Computed values

According to PBEsol + Landauer transport, the Σ5 (210)[001] symmetric tilt GB in CsCl-type NiAl with Mn on Al sites (solute coverage 5.45 atoms/nm²) (remark: the same calculation in r2SCAN missed its lab check on pure metals' clean boundaries; what a magnetic solute adds depends strongly on the functional; may not be converged) has a specific resistance of one spin channel alone (spin up) of 2.02 fΩ m² and a specific resistance of one spin channel alone (spin down) of 2.10 fΩ m². At the LDA + Landauer transport level, substitutional Mn on the Co sublattice at the Σ9 (221)[1-10] symmetric tilt boundary in fluorite CoSi₂ (solute coverage 2.36 atoms/nm²) (remark: the same calculation in r2SCAN missed its lab check on pure metals' clean boundaries; a lower, rearranged form isn't counted; what a magnetic solute adds depends strongly on the functional; the functionals differ on the solute's moment; may not be converged) shows a specific resistance of one spin channel alone (spin up) of 3.33 fΩ m² and a specific resistance of one spin channel alone (spin down) of 2.83 fΩ m². According to PBEsol + Landauer transport, the Co-doped Σ7 (321)[-111] symmetric tilt grain boundary of fcc Cu (solute in place of Cu, solute density per area 4.18 nm⁻²) (remark: the same calculation in r2SCAN missed its lab check on pure metals' clean boundaries; the solute hardly binds there; the solute's site lies off the boundary plane; the functionals differ widely on the added resistance; what a magnetic solute adds depends strongly on the functional; may not be converged) has a specific resistance of one spin channel alone (spin up) of 0.440 fΩ m² and a specific resistance of one spin channel alone (spin down) of 1.78 fΩ m². According to r2SCAN + Landauer transport, Ni at the Σ3(112)[1-10] symmetric tilt GB in fcc Rh (solute in place of Rh, solute density per area 5.65 nm⁻²) (remark: this method missed its lab check on pure metals' clean boundaries; the functionals differ widely on the added resistance; what a magnetic solute adds depends strongly on the functional; the functionals differ on the solute's moment; may not be converged) has a specific resistance of one spin channel alone (spin up) of 0.830 fΩ m² and a specific resistance of one spin channel alone (spin down) of 0.798 fΩ m².